DFT results

GGA-PBEsol predicts that ordered TiSi0.5Ge0.5 in P-6m2 has an average DOS within approximately ±0.4 eV of the Fermi level of 0.582 states/eV per atom.
rev-vdW-DF2 gives H(i)⁰ in ordered Hf0.5Zr0.5N in P-1 (32-atom simulation cell) an average DOS within approximately ±0.4 eV of the Fermi level of 0.307 states/eV per atom.
GGA-PBEsol predicts that C(As) (next to 3 In and 3 Sc) in ScInAlAs3 in P3m1 (C doping level: 16.7%) has an average DOS within approximately ±0.4 eV of the Fermi level of 0.358 states/eV per atom.
GGA-PBE gives ZrSeTe in P-6m2 an average DOS within approximately ±0.4 eV of the Fermi level of 0.525 states/eV per atom.
GGA-PBEsol predicts that As(Se) (next to 3 Hf) in ordered Hf0.5Ti0.5SeTe in P3m1 (As doping level: 25%) has an average DOS within approximately ±0.4 eV of the Fermi level of 0.413 states/eV per atom.
r²SCAN predicts that HfTiN2 in P4/mmm has an average DOS within approximately ±0.4 eV of the Fermi level of 0.413 states/eV per atom, a G_VRH of 182.7 GPa, a Hill-averaged Young's modulus of 450.8 GPa, a formation energy referenced to the Fm-3m phases of TiN and HfN of 27.12 meV per atom, a ν (Hill average) of 0.234 and a polycrystalline longitudinal sound velocity of 7.289 km s⁻¹.
r²SCAN+rVV10 predicts that LaAc in P4/mmm has an average DOS within approximately ±0.4 eV of the Fermi level of 1.552 states/eV per atom.
revPBE gives B(i)⁰ in Pt3Au2Ag in Amm2 (36-atom simulation cell) an average DOS within approximately ±0.4 eV of the Fermi level of 0.456 states/eV per atom.
GGA-PBE gives Va(Au)⁰ in cubic Laves phase NaAu2 (24-atom simulation cell) an average DOS within approximately ±0.4 eV of the Fermi level of 0.262 states/eV per atom.
optB88-vdW gives CdMg4SeTe4 in R-3m an average DOS within approximately ±0.4 eV of the Fermi level of 0.176 states/eV per atom.
LDA gives Cd substituting for In in InAlCO in P3m1 (1 in 9) (remark: doubtful) an average DOS within approximately ±0.4 eV of the Fermi level of 0.157 states/eV per atom.
r²SCAN+D3(BJ)-ATM gives Ta substituting for Ti in HfZrTi2Si8 in Cm (12.5% Ta) an average DOS within approximately ±0.4 eV of the Fermi level of 0.284 states/eV per atom.
GGA-PBE gives Va(As)⁰ (site 1 of 2) in ordered Ga0.5Al2.5N2As in P3m1 (36-atom simulation cell) (remark: doubtful: the average over energy may be far from the value at the Fermi level itself, and can even change the other way) an average DOS within approximately ±0.4 eV of the Fermi level of 0.117 states/eV per atom.
GGA-PBEsol predicts that Zr(Hf)⁰ in Hf2ZrNbO8 in Amm2 (24-atom simulation cell) (remark: doubtful) has an average DOS within approximately ±0.4 eV of the Fermi level of 0.304 states/eV per atom.
GGA-PBE predicts that MgAl3B8 in P6/mmm (remark: doubtful: the k-mesh, or the interpolation on it, may be too coarse) has an average DOS within approximately ±0.4 eV of the Fermi level of 0.115 states/eV per atom.
SCAN gives GeSi3C3Sn in Pm an average DOS within approximately ±0.4 eV of the Fermi level of 0.067 states/eV per atom.